According to PBE+U, BaSrCoNiO5 (Pmmm) (at 4 GPa) has a theoretical energy band gap of 0.0 eV.